Computed values

With hybrid DFT (HSE06), we obtain for the Sc_Al-Vac_Al complex in wurtzite AlN (P6_3mc) (charge -2, spin 1/2, about C1 symmetry, nucleus: N with 3 Al at 1.87 to 1.89 Å, with the most spin) a smallest-magnitude principal value of the ¹⁴N hyperfine tensor of -7.65 MHz, a nitrogen-14 hyperfine interaction tensor eigenvalue with the middle absolute value of -7.78 MHz, a largest-magnitude principal value of the ¹⁴N hyperfine tensor of 105 MHz and a part of the ¹⁴N hyperfine constant a_iso due to core-electron spin polarization of -37.2 MHz.